## amorphous InGaZnO4 of low density (5.53 g/cm³), O atom (of a hydroxyl; neighbours Zn at 1.98 Å (which has 4 O), In at 2.15 Å (5 O), In at 2.49 Å (6 O); H at 1.020 Å; 1.02 Å from the defect) at interstitial H (charge +1; as a hydroxyl; nearest metals Zn at 2.3 Å, Ga at 2.5 Å, In at 2.6 Å, Zn at 2.8 Å and In at 2.9 Å)
r²SCAN with a full core hole results
remark: such values missed their lab check; a learned potential made the glass
chemical shift of the O K absorption edge onset vs. the same atom with the defect absent: 1.85 eV
defect-induced shift of the same atom's O K-edge absorption centroid: 0.99 eV

## gaseous Zr(NHMe)(NMe2)3, name: tris(dimethylamido)(methylamido)zirconium
binary-encounter-Bethe (BEB) theory on Hartree-Fock orbitals with an ωB97M-V threshold results
remark: not checked against measurements
total electron-impact ionization cross section at 50 eV: 30.8 Å²
total electron-impact ionization cross section at 70 eV: 32.8 Å²
total electron-impact ionization cross section at 100 eV: 32.2 Å²
total electron-impact ionization cross section at 200 eV: 25.7 Å²
total electron-impact ionization cross section at 500 eV: 15.1 Å²
total electron-impact ionization cross section at 1000 eV: 9.19 Å²

## gaseous Pd(OH)(hfac), name: (hexafluoroacetylacetonato)(hydroxo)palladium
G0W0@ωB97X-D3(BJ)//ωB97X-D3(BJ) results
remark: not checked against measurements
binding energy of occupied level 25 counted down from the HOMO, degenerate levels counted once: 26.1 eV
binding energy of occupied level 26 counted down from the HOMO, degenerate levels counted once: 29.7 eV
binding energy of occupied level 27 counted down from the HOMO, degenerate levels counted once: 33.3 eV
binding energy of occupied level 28 counted down from the HOMO, degenerate levels counted once: 38.6 eV

## wurtzite-structured Zn0.67Mg0.33O(0001) thin film with rhenium (0001) top and bottom electrodes shorted together, 8 cation planes thick, ordered alloy with zigzag chains of the rarer cation, hcp Re strained to fit the film, single domain, at the interface that the polarization points away from
r²SCAN+rVV10 results
remark: not checked against measurements; an interface reacted
distance between the film's outermost cation plane and the first electrode plane: 2.57 Å
intralayer buckling of the electrode's 1st layer: 0.14 Å
net charge of the nearer electrode half by Bader partitioning, normalised to interface area: 6.03 e/nm²
avg. Bader charge, outermost film O: -1.24 e
furthest extent of the film's oxygen beyond its last cation layer towards the electrode: 1.33 Å

## bare w-ZnO(10-10), ordered monolayer of the carboxylic acid C12H24O2 (R-COOH → RCOO* + H*, R = undecyl, H* on a surface anion), grafting density 3.98 molecules/nm², 2 per simulation cell
r²SCAN+rVV10 on rev-vdW-DF2 geometries results
remark: this kind of calculation missed its lab check; such changes were mostly too negative
coating-induced work function change Δφ from the vacuum level shift under flat-band conditions: -0.61 eV

## the aqueous cleavage of the Si-Si bond of Si(OH)-Si at a corner of a ten-atom cage cut from silicon and capped with H, as on a (111) face (a cluster model of silicon) by HF2⁻ with NH4⁺, 3 further explicit waters, etchant at 1 mol/L, its parts already together, associative path
r²SCAN-D4/SMD//B3LYP-D4 results
remark: this method missed its lab check; the change with temperature is unreliable
log10(k_Eyring/s⁻¹) per bond at 80 °C with 1 mol/L pre-associated etchant: 0.6

## corundum (Al2O3), Ta substituting for Al, spin magnetic moments of 0 and 1 μB in charge states +2 and +1, respectively
r2SCAN meta-GGA results
remark: this method missed its lab check
(1+/2+) thermodynamic transition level above the valence band edge: 3.72 eV
(1+/2+) thermodynamic transition level below the conduction band edge: 3.43 eV

## bare (110)-oriented molybdenum surface, C atom (bonded to H and 2 C, and to Mo of the surface; one of 2 alike) of intact adsorbed CpH, adsorption density 0.89 nm⁻²
r²SCAN ΔSCF on r²SCAN+rVV10 geometries results
remark: its lab check passed, but had no case like this
C 1s core-level binding energy relative to E_F (calibrated against one experimental peak): 284.44 eV

## CO-precovered Ru(0001) (9.8 CO per nm²) with adsorbed CH2, A = 1.02 nm²
rev-vdW-DF2 results
remark: this method missed its lab check on clean surfaces
ΔE_f [CH4(g)/H2(g) reference]: 0.56 eV
change in adsorption energy relative to the clean surface (positive = weaker binding): 0.16 eV

## amorphous ternary oxide containing indium and gallium in a mole ratio of 1 to 2, O atom (bonded to 3 Ga; 3.95 Å from the defect) at interstitial H (charge +1; as a hydroxyl; nearest metals Ga at 2.6 Å, Ga at 2.6 Å, Ga at 2.7 Å, Ga at 3.1 Å and In at 3.3 Å)
r2SCAN meta-GGA results
remark: not checked against measurements; a learned potential made the glass; includes a lasting rearrangement of the glass; without the cell's charged background, about 0.2 eV higher per unit of positive charge; with the core hole its sign may differ
O 1s binding energy shift without final-state effects, relative to the O average in the defect-free film: 0.33 eV
initial-state O 1s core-level shift (CLS) from the same atom's binding energy in the pristine structure: 0.12 eV

## reactant complex (RC) of the protolysis MoI4(g) + N2H4(g) → Mo(NH2NH)I3(g) + HI(g), triplet state
PBE0-D3(BJ)//ωB97X-D3(BJ) results
remark: not checked against measurements
relative enthalpy ΔH at 298 K (isolated reactants taken as zero): -105.7 kJ mol⁻¹

## GeSe2 in the amorphous state, reaction Se-Se + CH3OH → Se-OCH3 + H-Se of one molecule with one Se-Se bond, at one 2.36 Å bond picked for a low transition state, with the attacked Se bonded to 1 Ge and 1 Se, and the leaving Se to 1 Se and 1 Ge at an angle of 101° to the bond
transition-state theory on r²SCAN+rVV10 results
remark: not checked against measurements; a learned potential made the glass; a higher saddle may lie on the way; no tunnelling or back reaction
log10 of the frequency factor in s⁻¹ at 900 °C, zero-point term included: 12.4

## reaction SiCl2N(C(CH3)(NCH3))(CH3)* → SiClN(C(CH3)(NCH3))(CH3)* + Cl* on Ni/Si-terminated NiSi(010) (axes b < a < c)
rev-vdW-DF2 results
remark: this method missed its lab check
intrinsic activation energy of the surface step, from the adsorbed reactant: 0.11 eV

## 4H-SiC, S substituting for C paired with S substituting for C, 4H polytype, charge +1, spin 1/2, on the hexagonal site of C and the quasi-cubic site of C, about Cs symmetry, nucleus: C with 4 Si at 1.88 to 1.89 Å, 3.56 Å from the atom with the most spin, mean of 2 alike
PBEsol on HSE06 geometries results
carbon-13 contact hyperfine coupling: 31.3 MHz
¹³C anisotropic hyperfine parameter b (A∥ = a + 2b): 0.19 MHz
Voronoi spin population of the atom: 0.006 electrons

## Ir in Fm-3m, cleavage along a (111) plane decorated with H interstitials, 1 H per 2 primitive in-plane unit cells (planar density 7.82 × 10¹⁴ cm⁻²), electrically neutral cell, fracture plane between layers initially 2.22 Å apart
PBEsol on rescaled r²SCAN geometries results
remark: not checked against measurements
change in unrelaxed cleavage energy per H atom with respect to the pristine crystal: -1.29 eV
peak cohesive stress in unrelaxed cleavage, approximated by the stress at r2SCAN's peak-stress opening: 33.0 GPa
relative change in maximum cleavage stress with respect to the pristine crystal, estimated at the separation where the r²SCAN traction peaks: -26.2 %

## bulk Si (Fd-3m) containing Mn_Si defects at a site fraction of 0.781% (3.9×10²⁰ cm⁻³), regular array of uncharged dopant atoms, r2SCAN-optimized cell of the undoped host, site point group -43m
r2SCAN meta-GGA results
remark: not checked against measurements
avg. NN bond length at the Mn atom: 2.416 Å
Mn off-center displacement: 0.00 Å
supercell magnetic moment per dopant atom: 3 μ_B
mean NN distance d_NN of the replaced atom (undoped host): 2.357 Å

## bare (111)-oriented platinum surface, surface Pt atom (bonded to 9 Pt, and to Si of the adsorbate; 0.1 Å above the adsorbate-free surface's top heavy atom) beside reacted SiH4 (split into SiH (on Pt) and 3 × H (on Pt)), adsorption density 0.94 nm⁻²
r²SCAN ΔSCF on r²SCAN+rVV10 geometries results
remark: its lab check passed, but had no case like this; other products may be lower
Pt 4f7/2 core-level binding energy relative to E_F (calibrated against one experimental peak): 71.49 eV
ΔBE(Pt 4f7/2) vs. the substrate peak: 0.43 eV
Pt 4f7/2 initial-state shift vs. the substrate line: 0.02 eV
final-state (screening) contribution to the Pt 4f7/2 binding energy shift from the substrate line: 0.41 eV

## amorphous Al2O3 on amorphous SiO2, O atom (bonded to 1 H at 1.00 Å and 2 Al at 1.85 to 1.92 Å; bonded to the added H; 2.6 Å into the amorphous Al2O3 from the interface) at an O vacancy with added 2 H (charge +2; 1.8 Å into the amorphous Al2O3 from the interface) in a stack
HSE06 hybrid DFT results
remark: one small model of the interface; includes a wider rearrangement of the stack
ground-state O partial charge from intrinsic atomic orbitals: -0.79 e

## interstitial C near the interface of nitrided SiO2 on 4H-SiC(11-20), 0.9 Å into the amorphous SiO2 from interface 2, bonded to 1 N at charge +2, bonded to 1 H + 1 O + 2 Si at charge -2
r2SCAN meta-GGA results
remark: one site in one model; the defect moves or rebonds away from this site; the same calculation in HSE06 missed its lab check
0/-1 CTL referenced to the 4H-SiC VBM: 2.27 eV

## Al(C2H5)Cl2 on the (101) face of Al/Cu-terminated θ-CuAl2
detailed balance with unit sticking on rev-vdW-DF2 results
remark: this method missed its lab check on binding energies
log10 k_des(200 °C) in s⁻¹: 2.0
log10 k_des(300 °C) in s⁻¹: 4.6
log10 k_des(400 °C) in s⁻¹: 6.4

## oxidation of the Ge–Si bond in Ge(SiH3)3-SiH3 (a cluster model of SiGe) by aqueous H2O2 in the presence of F⁻, 3 further explicit waters, etchant at 1 mol/L, its parts already together, a second alternative to the lowest path found, multistep oxidation
PBE0-D3(BJ)/SMD//B3LYP-D4 results
remark: this method missed its lab check; ωB97M-V's barriers for Ge and SiGe are far above those from measured etch rates
largest free energy barrier at 25 °C measured from the reactants or any preceding minimum: 84.0 kJ mol⁻¹

## cubic diamond (C), substitutional Fe dopant, q = +1, 1 unpaired spin, defect density 1e20 cm⁻³, without phonon-carrier scattering
r²SCAN + T-matrix and Boltzmann transport results
remark: this method missed its lab check on dopants that give free carriers; leaves out scattering by the defect's spin or reorientation
avg. phonon-defect scattering rate (ΔM only, f = 4 THz): 0.71 ns⁻¹
avg. phonon-defect scattering rate (ΔM only, f = 6 THz): 5.3 ns⁻¹
avg. phonon-defect scattering rate (ΔM only, f = 8 THz): 33 ns⁻¹
avg. phonon-defect scattering rate (ΔM only, f = 12 THz): 370 ns⁻¹
avg. phonon-defect scattering rate (ΔM only, f = 16 THz): 90 ns⁻¹
avg. phonon-defect scattering rate (ΔM only, f = 24 THz): 74 ns⁻¹

## gas-phase dissociative electron attachment e⁻ + Te(OH)(OtBu) → Te(OH)⁻ + OtBu
CCSD(T)//ωB97X-D3(BJ) results
remark: not checked against measurements
thermodynamic threshold (T = 0 K): 0.76 eV

## wurtzite AlN in P6_3mc, Re substituting for Al, charge -1, spin 5/2, about C3v symmetry, nucleus: Al with 4 N at 1.89 Å, 5.14 Å from the atom with the most spin
DD-PBE0 on HSE06 geometries results
remark: the isotropic part lacks core polarization
isotropic component of the aluminum-27 hyperfine interaction: 2.54 MHz
²⁷Al dipolar hyperfine coupling b (A_∥ = a_iso + 2b): 0.28 MHz